Computed values

| compound | system | theory | remark | spin-up minus spin-down electron count in the atom's Voronoi cell [electrons] |
|---|---|---|---|---|
| Si | complex formed by a substitutional B dopant and a substitutional N dopant, charge -1, spin 1/2, about C3v symmetry, nucleus: Si with 4 Si at 2.35 to 2.36 Å, 8.13 Å from the atom with the most spin, mean of 3 alike | DD-PBE0 on HSE06 geometries | sensitive to the k-mesh | 0.004 |